Simulation summary

We ran CCSD(T)//ωB97X-D3(BJ) on the gas-phase dissociation GaH2 → GaH + H (remark: not checked against measurements) and found that its bond dissociation energy at 0 K is 1.63 eV.